r²SCAN+rVV10 run on BaNiO2 (space group Cmcm) finished: bulk modulus K = 90 GPa
HSEsol run on FeGe16Si6O44(PO4) (space group C2) finished: formation energy = -2.06 eV per atom
r²SCAN run on O7Pm2Zr2 (space group P2_1) finished: formation energy = -3.77 eV per atom
r²SCAN run on CsSc26C20 (space group Fm-3m) (remark: the magnetic order is undecided) finished: site magnetic moment (max.) = 0.14 Bohr magnetons, magnetisation μ0M = 0.03 T, Fermi-level spin polarization magnitude = 4 %